| formula | symmetry | system | functional | result |
|---|---|---|---|---|
| Ge2 Pb1 Sn1 | Pmc21, No. 26 | biaxially strained by +1.6% in the (001) plane | PET-OMAD-S (machine-learned potential) | strain energy 4.298 meV atom⁻¹; average in-plane normal stress (+ tensile, − compressive) 1.422 GPa |
| Al2 Ga1 N2 P1 | Cm, No. 8 | biaxially strained by +2.4% in the (100) plane | MS0 | strain energy 13.83 meV atom⁻¹; average in-plane normal stress (+ tensile, − compressive) 6.792 GPa |
| Co6 Ga3 Nb1 Ta2 | Immm, No. 71 | - | r2SCAN | electronic density of states near the Fermi level (within about 0.4 eV) 0.232 states/eV per atom; spin polarization near EF 83.89 %; max. Γ phonon freq. (computed cell) 254.6 1/cm; largest single-site spin moment (m_max) 1.172 Bohr magnetons; energy of mixing ΔE_mix (reference states: TaCo2Ga and NbCo2Ga, both in space group Fm-3m) -0.219 meV atom⁻¹ |
| TaWMo2 | Cmmm | - | r2SCAN | mean atomic volume 16.2 Å^3/atom |